ClO₂PbPr in P2₁/m, #11 by r²SCAN => average Bader volume of Pb 29.2 Å3, average Bader volume of Pr 18.7 Å3, average Bader volume of O 15.2 Å3, average Bader volume of Cl 33.0 Å3
As₄La₂Ni₃Ru in P4̄m2, #115 by r²SCAN => formation energy per atom -0.9 eV/atom
BaBr₄Li₂ in I4̄2d, #122 by r2SCAN+rVV10 => mean atomic volume 30 Å3/atom
Ba₂CeP₄Th in P2/m, #10 by r2SCAN + SOC => spin splitting of the valence band 0.00 meV, linear-in-k valence-band spin-splitting parameter 0.00 eV Å, spin-orbit-induced spin splitting in the conduction band 0.00 meV, spin-splitting coefficient α for conduction electrons 0.00 eV Å
MnMoNb₂ in Pmma, #51 by r²SCAN => ρλ product along the least favorable axis 52.9 ×10⁻¹⁶ Ω m²
Ba₅O₂₁Yb₈Zn₄ in I4/m, #87 by r²SCAN => electron effective mass for density of states calculations 24 mₑ, CB effective density of states at 300 K 3e+21 cm^-3, gap to the next-higher conduction band in the same spin channel 0.00 eV, hole effective mass 2.9 mₑ, density of states effective mass of holes 3.6 mₑ, valence-band effective DOS at 300 K 1.7e+20 cm^-3
CuRu₅Zr₆ in Immm, #71 by r²SCAN => ħω_p (intraband, unscreened) 3.45 eV, minimum principal-axis bare plasma energy ħω_p,min 3.15 eV, lowest plasmon frequency 12.68 eV, absorptance averaged over the solar spectrum in the opaque limit 44 %, T_vis of a 10 nm film 25 %, width of the hyperbolic region 0.00 eV
IrTaO4 in I41md by r²SCAN => basal-plane hole effective mass 1.4 mₑ, hole effective mass along the c axis 1.2 mₑ
IMoSe₄ in P1̄, #2 by r2SCAN+rVV10 => absolute value of the nuclear quadrupole coupling constant of iodine 690 MHz, highest ν_NQR(I) 201 MHz
Br₂Ca₂Cu₃O₄ in I4/mmm, #139 by r2SCAN+U => saturation magnetisation μ_0M_s 0.063 T
As₂CsPa in R3̄m, #166 by r2SCAN+rVV10 => mean net atomic charge of Cs from Bader analysis 0.73 e, mean net atomic charge of Pa from Bader analysis 1.91 e, mean net atomic charge of As from Bader analysis -1.32 e
C₁₅H₂₃NO in C2, #5 by r2SCAN+rVV10 => mean net atomic charge of C from Bader analysis 0.07 e, mean net atomic charge of H from Bader analysis 0.05 e, mean net atomic charge of O from Bader analysis -1.15 e, mean net atomic charge of N from Bader analysis -1.04 e
Tl4PoO in P21/m by r2SCAN+rVV10 => EFG V_zz (Po) -14.8 ×10²¹ V/m², Po-site field-gradient asymmetry parameter 0.36, EFG V_zz (O) 0.56 ×10²¹ V/m², O-site field-gradient asymmetry parameter 0.84, absolute value of the nuclear quadrupole coupling constant of oxygen 0.347 MHz, highest ν_NQR(O) 0.094 MHz
Tl3Cu2PdF9 in C2 by r2SCAN+U => EFG V_zz (Cu) -22.6 ×10²¹ V/m², Cu-site field-gradient asymmetry parameter 0.47, absolute value of the nuclear quadrupole coupling constant of copper 120 MHz, highest ν_NQR(Cu) 62.4 MHz
C₈H₅NO in P2₁/c, #14 by r2SCAN+rVV10 => absolute value of the nuclear quadrupole coupling constant of nitrogen 3.83 MHz, highest ν_NQR(N) 2.92 MHz
Cu₂ScZn₁₀ in Fmmm, #69 by r²SCAN => EFG V_zz (Sc) -0.84 ×10²¹ V/m², Sc-site field-gradient asymmetry parameter 0.33, absolute value of the nuclear quadrupole coupling constant of scandium 4.46 MHz, highest ν_NQR(Sc) 0.946 MHz, EFG V_zz (Cu) -1.52 ×10²¹ V/m², Cu-site field-gradient asymmetry parameter 0.56
LaIr2In7 in I4/mmm by r²SCAN => ε″ (interband, 3 eV) 11, ε″ (interband, 5 eV) 7.2
ordered Hf₃In₀.₂₅Al₀.₇₅ in P4/mmm, #123 by r²SCAN => average Bader volume of Hf 19.8 Å3, average Bader volume of In 25.9 Å3, average Bader volume of Al 21.5 Å3
ErLiSn in P6₃mc, #186 by r²SCAN => absorption cross section per unit volume of a small sphere in water from 400 to 700 nm 18 μm²/μm³, absorption cross section per unit volume of a small sphere in water from 700 to 1350 nm 3.8 μm²/μm³
GeHoNi in Pnma, #62 by r²SCAN => ε″ (interband, 0.5 eV) 36, ε″ (interband, 0.75 eV) 18, ε″ (interband, 1 eV) 13, ε″ (interband, 1.25 eV) 18, ε″ (interband, 1.5 eV) 17, ε″ (interband, 2 eV) 15
CGaMn₂ in R3m, #160 by r²SCAN => average Bader volume of Mn 10.0 Å3, average Bader volume of Ga 16.0 Å3, average Bader volume of C 9.3 Å3
Hf3Zr3AlBi2 in P-62m by r²SCAN => mean net atomic charge of Hf from Bader analysis 0.68 e, mean net atomic charge of Zr from Bader analysis 0.99 e, mean net atomic charge of Al from Bader analysis -1.58 e, mean net atomic charge of Bi from Bader analysis -1.72 e
hexagonal dysprosium oxide by r2SCAN shifted to the HSE06 gap => zero-frequency electronic refractive index 1.99, high-frequency dielectric constant 3.97, optical constant n at 589 nm 2.02, optical birefringence (λ → ∞) 0.038, birefringence at 589 nm 0.038, V_d 45; vs experiment: Dy2O3 (Ia-3): electronic permittivity = 3.42 (optical region, evaporated thin film); Dy2O3 (cubic, Ia-3): refractive index = 1.9757 (single crystal, at 589 nm, 298 K)
AmNpO₆Ra₂ in P1̄, #2 by r2SCAN+U => Np-site μ_spin magnitude (incl. SOC) 1.86 Bohr magnetons, Am-site μ_spin magnitude (incl. SOC) 5.00 Bohr magnetons